Calculated properties

Crystal  Space group  Functional  Density of states within about 0.2 eV of the Fermi energy [states/eV per atom]
CaRhAsF  P4/nmm  SOGGA  0.498